## otherwise bare InN(10-10), reaction Al(CH3)3(g) + NH2* → NH(Al(CH3)2)* + CH4(g) (exchange with a surface group; the two bonds swap partners) at a surface In atom, N-H at a neighbouring site, 1.61 nm² periodic surface cell
r²SCAN+rVV10 results
remark: the surface rearranged as it relaxed
transition-state interatomic distance of the Al–N bond made in the reaction: 3.14 Å
transition-state interatomic distance of the C–H bond made in the reaction: 1.28 Å
transition-state interatomic distance of the Al–C bond broken in the reaction: 2.26 Å
transition-state interatomic distance of the N–H bond broken in the reaction: 1.52 Å
minimum possible magnitude of the imaginary frequency at the saddle point: 899 cm⁻¹